GAM predicts that V_{C} (q = 0) (3-fold site) in Hf6C5 (R-3m) (C-rich environment, 33 atoms per supercell) (remark: doubtful: it includes the strain energy of another functional's geometry) has an E_form of 1.1 eV. rev-vdW-DF2 predicts that a neutral Ge-on-Sn antisite in Sn2SiGe3 (I-4m2) (30-atom cell, from the pure elements) (remark: doubtful: it includes the strain energy of another functional's geometry) has an E_form of -0.2 eV. PET-OMat-S (machine-learned potential) predicts that a neutral Rb vacancy in Rb2NbBr4I2 (I4/mmm) (36-atom cell, from the pure elements) has an E_form of 2.7 eV. HSE06 predicts that a neutral vanadium antisite on the molybdenum site (site 1 of 4) in Mo5V3N8 (P2/m) (relative to the pure elements, supercell of 32 atoms) (remark: doubtful: it includes the strain energy of another functional's geometry) has an E_form of -1.8 eV. HSE06 predicts that Li_{i} (q = 0) in HgCdMg2Te4 (Amm2) (relative to the pure elements, supercell of 32 atoms) (remark: doubtful: it includes the strain energy of another functional's geometry) has an E_form of 0.0 eV. PET-OMat-S (machine-learned potential) predicts that V_{Ti} (q = 0) (site 1 of 2) in Ti3Nb2HfC6 (C2/m) (relative to the pure elements, supercell of 36 atoms) has an E_form of 6.9 eV. HSE06+D3(BJ) predicts that a neutral Te-on-S antisite (site 1 of 3) in Ga4TeS3 (P3m1) (32-atom cell, from the pure elements) (remark: doubtful: it includes the strain energy of another functional's geometry) has an E_form of 0.8 eV. PBEsol gives a neutral Se vacancy (site 1 of 2) in Cu5AsSe6 (C2/m) (36-atom cell, from the pure elements) an E_form of 1.0 eV. PET-MAD-S 1.6 (machine-learned potential) gives V_{Sb} (q = 0) in TiSbTe (C2/m) (relative to the pure elements, supercell of 30 atoms) an E_form of 0.9 eV. PBEsol predicts that In_{Mg} (q = 0) in In3Rh4Mg (I4/mmm) (relative to the pure elements, supercell of 32 atoms) has an E_form of 0.5 eV. r2SCAN gives V_{N} (q = 0) (site 7 of 8) in AlGaIn6N8 (Pm) (relative to the pure elements, supercell of 32 atoms) an E_form of 3.2 eV. r2SCAN gives V_{In} (q = 0) in Ga2In3Ba3 (P63/mmc) (relative to the pure elements, supercell of 32 atoms) an E_form of 1.7 eV.